First-principles data

- BN [P-6m2], two-dimensional (2D) nanosheet, 3-layer slab: LDA ionization potential 6.0 eV
- CdSiCTe [P3m1], Al substituting for Si, 1 in 9: PBEsol density of states within about 0.4 eV of the Fermi level 0.255 states/eV per atom
- CsRbO2 [Imm2], (1 0 0) surface, t_film = 10.5 Å: HSE06@PBE ionization potential 3.3 eV
- RhNiAl2 [P4/mmm], (1 1 0) surface, t_film = 4.1 Å: PBEsol surface energy 2.0 J/m²
- CdHgTe2 [P3m1], (11-20) surface, t_film = 6.9 Å: PET-MAD-S 1.6 (machine-learned potential) surface energy 0.2 J/m²
- rhombohedral FeF3, O_F, 1 out of 24: r²SCAN (remark: not the ground state) net spin moment of the cell 39 μB, largest spin moment on one atom 4.327 μB
- hexagonal close-packed Rh, (0001) surface, t_film = 15.2 Å: PBEsol work function 5.4 eV [observed: Rh (Fm-3m): work function 4.6 eV (photoelectric)]
- SiSn [Cm], (010) surface, 4.2 Å film, hydrogen-capped: r²SCAN ionization potential 5.1 eV
- rutile-type SiO2, (1 1 0) surface, t_film = 5.9 Å: PBE+D3(BJ) electron affinity 3.8 eV [observed: SiO2 (amorphous): electron affinity 0.9 eV (298 K)]
- rock-salt TiN [Fm-3m], (0 0 1) surface, t_film = 8.3 Å: LDA (VWN) density of states within about 0.2 eV of the Fermi level 0.514 states/eV per atom
- Sn2TeS2Se [Cm], two-dimensional (2D) nanosheet, 2-layer slab: PBE+D3(BJ) density of states within about 0.2 eV of the Fermi level 0.127 states/eV per atom
- WMo3SeTe7 [P3m1], W_Te (q = 0) (site 5 of 7), 36 atoms per supercell, pure elements as reference: rVV10 defect formation energy 4.3 eV
- Bi5SbTe9, two-dimensional (2D) nanosheet: r²SCAN energy of formation -0.2 eV per atom
- InSb, (110) film, about 9 Å thick, with As for the outermost Sb: HSE06 ionization potential 5.1 eV
- Sb2Se3 [Pnma]: HSEsol calculated smallest direct gap 1.232 eV [observed: smallest direct gap 1.17 eV (orthorhombic, 298 K)]
- ZnInAlO4 [Imma], Cd_In, 1 out of 4: r²SCAN lattice constant a 5.919 Å, lattice constant b 6.108 Å, lattice constant c 8.588 Å, mean distance from the doped site to its 6 nearest neighbours 2.193 Å, change in volume per atom 0.267 %